First-principles data

Within GGA-PBEsol, Si at the bcc Mo Σ3(110) twist grain boundary (one solute atom per 0.84 nm²) (remark: the same calculation in r2SCAN missed its lab check) is found to have a segregation energy from a substitutional site in bulk Mo (negative if bound) (most stable site) of -0.11 eV.
S at the coincidence boundary between Mo (001) and TiN (001) (substituting on the most open Mo site, one solute atom per 0.79 nm², matched at 8:9 surface cells, rotated by 45°, TiN strained by -0.7% and -0.7%) was studied in r²SCAN (remark: not checked against measurements; an idealized interface, with no sites tried inside the TiN), where its segregation energy from a substitutional site in bulk Mo (negative if bound) equals -1.47 eV.